Calculated properties

A Ga atom (bonded to 4 O at 1.87 to 1.89 Å) in amorphous In-Ga-Zn oxide (In:Ga:Zn = 3:1:1) (defect-free, quenched sample 6) was studied in HSE06 on r2SCAN geometries (remark: such values missed their lab check; a learned potential made the glass), where its quadrupole interaction constant C_Q of the ⁷¹Ga nucleus equals -12.8 MHz. the gas-phase dissociative electron attachment e⁻ + GaH2(hmds) → GaH2 + hmds⁻ (hmds: bis(trimethylsilyl)amido) was studied in PBE0-D3(BJ)//ωB97X-D3(BJ) (remark: not checked against measurements), where its reaction threshold energy from thermochemistry at 0 K equals 1.53 eV. Within r2SCAN meta-GGA, a Ga atom (with a share of the trapped electrons; neighbours O at 1.84, 1.89 and 1.94 Å; nearest metal In at 2.55 Å; 1.39 Å from the defect) at an O vacancy (charge 0; the missing O was bonded to 2 In and 1 Ga; nearest metals Ga at 1.4 Å, In at 2.1 Å, In at 2.5 Å, Ga at 2.9 Å and Ga at 3.3 Å) in amorphous ternary oxide containing indium and gallium in a mole ratio of 1 to 2 (remark: not checked against measurements; a learned potential made the glass; with the core hole its sign may differ) is found to have an initial-state chemical shift of the Ga 1s binding energy from its mean in the defect-free film of -0.06 eV and an initial-state ΔBE(Ga 1s) vs. the same atom without the defect of 0.21 eV. Zr-substituted Ruddlesden-Popper Sr4Ti3O10 (2 Zr on Ti sites per 2 f.u.) (lowest-energy configuration found, zero stress, SG P21/c, ideal RP-cell axes a ≤ b) was studied in PBEsol on r2SCAN+rVV10 geometries (remark: not checked against measurements; the Ruddlesden-Popper cell can't hold tilts that may lower it), where its avg. Zr Born effective charge (BEC, aa component) equals 6.01 e, its mean Born effective charge Z*_bb of Zr equals 6.01 e, its mean Born effective charge Z*_cc of Zr equals 6.10 e, its avg. O Born effective charge (BEC, aa component) equals -2.93 e, its mean Born effective charge Z*_bb of O equals -2.93 e and its mean Born effective charge Z*_cc of O equals -2.84 e. Within harmonic transition-state theory on RPBE//rev-vdW-DF2, SiHCl3* → SiCl3* + H* on Cl-precovered, Si-terminated tetragonal MoSi2(112) (8.1 Cl/nm²) (surface cell area 1.24 nm²) (remark: the layer has a lower arrangement that the search missed; the surface itself rearranges; the layer rearranges into a higher form than its reference, and a lower one may exist; may include a further rebuilding of the surface; may be too fast, as any rise to the separated fragments isn't counted) is found to have a base-10 logarithm of the reaction probability per incident gas molecule at 300 °C, if not blocked by the layer of -35.8. Within r2SCAN meta-GGA, an O atom (bonded to 1 In, 1 Ga and 2 Zn; 2.90 Å from the defect) at an O vacancy holding two H (charge 0; as two H on metals; the missing O was bonded to 1 Ga and 3 Zn; nearest metals Ga at 1.6 Å, Zn at 2.1 Å, Zn at 2.2 Å, Zn at 2.7 Å and Zn at 3.4 Å) in a-InGaZnO (In:Ga:Zn = 1:3:6) (remark: not checked against measurements; a learned potential made the glass; with the core hole its sign may differ) is found to have an initial-state chemical shift of the O 1s binding energy from its mean in the defect-free film of 0.10 eV and an initial-state ΔBE(O 1s) vs. the same atom without the defect of 0.01 eV. Within transition-state theory on RPBE//r2SCAN+rVV10, the reaction O-Co(C5H5)* + H2O2 → O-Co(OOH)* + CpH (co-reactant's ligand exchange; following O-H* + CoCp2 → O-Co(C5H5)* + CpH; the grafted Co is bonded to one O and one OH of the surface) on α-cristobalite SiO2(101) with 4.9 single silanols per nm² (1.63 nm² cell) (remark: r2SCAN+rVV10 missed its lab check on barriers; a lower path may exist; a spin crossing wasn't calculated; the reference surface isn't in its lowest form; the reference surface relaxed to a lower form; the surface rearranged as it relaxed) is found to have a log10 of the rate in s⁻¹ per unoccupied site for gas-phase reactant at 1 Torr crossing the barrier at 100 °C of -5.1, a log10 of the rate in s⁻¹ per unoccupied site for gas-phase reactant at 1 Torr crossing the barrier at 200 °C of -3.7, a log10 of the rate in s⁻¹ per unoccupied site for gas-phase reactant at 1 Torr crossing the barrier at 300 °C of -2.9, a log10 of the rate in s⁻¹ per unoccupied site for gas-phase reactant at 1 Torr crossing the barrier at 400 °C of -2.2, a log₁₀ of the first-order rate constant for reaction from the adsorbed state, in s⁻¹, at 100 °C of 0.2 and a log₁₀ of the first-order rate constant for reaction from the adsorbed state, in s⁻¹, at 200 °C of 3.1. InSb (indium(III) antimonide) in F-43m (fully relaxed (111)[11-2] shear deformation) was studied in HSE06 on r2SCAN geometries (remark: on a coarse k-mesh that may miss the band edges), where its bandgap at the r2SCAN peak stress equals 0.32 eV.